First-principles data

bare W(110), reaction Hf(NMe2)4 → C8H23HfN4* + H* (by C-H scission; Hf(NMe2)4 = tetrakis(dimethylamido)hafnium) at a full inhibitor layer of (tert-butyl)(dimethylamino)dimethylsilane (bound by SiMe2(tBu)(NMe2) → SiC8H20N* + ½ H2; 2.0 per nm²), less one molecule per cell,, 1.48 nm² cell / optB88-vdW//r2SCAN+rVV10 (remark: not checked against measurements) / reaction energy with the products still adsorbed, referenced to the separated reactants: -2.09 eV
(-111) facet of monoclinic HfO2 bearing 2.3 terminal and 2.3 bridging hydroxyl (OH) groups per square nanometer, reaction O-H* + MoO2Cl2 → O-MoO2Cl* + HCl at a full inhibitor layer of (dimethylamino)trimethylsilane (bound by SiMe3(NMe2) + H* → SiC3H9* + C2H7N; 3.1 per nm²), less one molecule per cell,, 1.31 nm² supercell / HSE06-D3(BJ)//r2SCAN+rVV10 (remark: not checked against measurements; the reference layer relaxed to a lower form) / reaction energy with the products still adsorbed, referenced to the separated reactants: -1.23 eV / ΔE_r for non-interacting reactants going to non-interacting products: -0.96 eV
Cu (111), bare, (2,4-dimethylpentadienyl)(ethylcyclopentadienyl)ruthenium adsorbed on a full inhibitor layer of acetylacetone (enol) (bound by Hacac → C5H7O2* + ½ H2; 2.7 per nm²), 1.48 nm² supercell / optB88-vdW//r2SCAN+rVV10 (remark: not checked against measurements) / energy change on adsorption of the intact molecule (negative if bound): -0.81 eV
amorphous SiO2 with 4.1 OH/nm², MoO2Cl2 adsorbed on a full inhibitor layer of phenylphosphonic acid (bound by PhPO3H2 + OH* → PC6H6O3* + H2O; 3.4 per nm²), 1.45 nm² supercell / transition-state theory on r2SCAN+rVV10 (remark: not checked against measurements; one patch of a glass that a learned potential made; the slab has a lower form; with estimated vibrations) / Arrhenius activation energy for molecular desorption (400 °C): 1.02 eV / log10(A_des / s⁻¹) for molecular desorption at 400 °C: 17.9 / log10 of the molecular desorption rate constant in s⁻¹ at 250 °C: 8.0 / log10 of the molecular desorption rate constant in s⁻¹ at 400 °C: 10.3 / log10 of the molecular desorption rate constant in s⁻¹ at 550 °C: 11.6
clean TiN (100) facet, reaction C5H9O2* → C4H9* + CO2 at a full inhibitor layer of pivalic acid (bound by tBuCOOH → C5H9O2* + ½ H2; 3.9 per nm²), 1.78 nm² supercell / transition-state theory on r2SCAN+rVV10 (remark: this method missed its lab check on layers' densities and losses; faster ways of decomposing weren't searched; from a constrained structure, not a true saddle; its electronic state is in doubt; the loss may only thin the layer; the path was followed in a higher electronic state; the saddle may be that of another motion; with estimated vibrations) / log10(r_net / s⁻¹) per site at 150 °C, competing reactions neglected: -26.0 / log10(r_net / s⁻¹) per site at 250 °C, competing reactions neglected: -18.5 / log10(r_net / s⁻¹) per site at 350 °C, competing reactions neglected: -13.4 / log10(r_net / s⁻¹) per site at 450 °C, competing reactions neglected: -9.7
Mo (110), bare, reaction C8H17S* + H2 → OctSH + H* at a full inhibitor layer of 1-octanethiol (bound by OctSH → C8H17S* + ½ H2; 5.9 per nm²), supercell area 1.54 nm², p_gas = 10 Pa / transition-state theory on r2SCAN+rVV10 (remark: this method missed its lab check on layers' densities and losses; a higher saddle may lie on the way) / log10 of the rate constant of the reverse reaction in s⁻¹ at 250 °C: 9.5 / base-10 logarithm of the reactive sticking coefficient, 250 °C: -21.9
a-Si3N4 surface bearing 4.3 NH2 groups and 4.3 NH groups per nm², reaction [C8H17O3P]H* + Hf(NMe2)4 → [C8H17O3P]Hf(NMe2)3* + HNMe2 (Hf(NMe2)4 = tetrakis(dimethylamido)hafnium) at a full inhibitor layer of octylphosphonic acid (bound by OctPO3H2 + NH2* → PC8H18O3* + NH3; 4.3 per nm²), supercell area 1.16 nm², p_gas = 10 Pa / transition-state theory on rev-vdW-DF2//r2SCAN+rVV10 (remark: not checked against measurements; from a constrained structure, not a true saddle; its edge-sharing tetrahedra may be unusually reactive; one patch of a glass that a learned potential made; the final products' energy is unknown; the slab has a lower form; with estimated vibrations) / log10(r_net / s⁻¹) per site at 150 °C, competing reactions neglected: -54.9 / log10(r_net / s⁻¹) per site at 250 °C, competing reactions neglected: -45.7 / log10(r_net / s⁻¹) per site at 350 °C, competing reactions neglected: -39.4
Ru(0001) slab carrying a complete H adlayer in the fcc hollows, reaction MoOCl4 → MoCl4* + O*, 1.01 nm² supercell / r2SCAN+rVV10 / Bader charge on the reacting Mo atom in the transition state: 1.80 e / Bader charge on the reacting O atom in the transition state: -0.85 e